A neutral Lu vacancy defect in NaLuRuH6 (F-43m) (36-atom cell, from the pure elements) was studied in DFT-r2SCAN, where its formation energy equals 8.74 eV. Within DFT-PBEsol, a neutral Al vacancy defect in Ga6Al2As7Sb (Pmm2) (32-atom cell, from the pure elements) (remark: doubtful) is found to have a formation energy of 3.54 eV.